Computed values

crystal, space group, functional, real part of the dielectric constant at a wavelength of 633 nm, ε2 at 633 nm
AsGa2Pt3, Cmcm, r2SCAN, -6.2, 13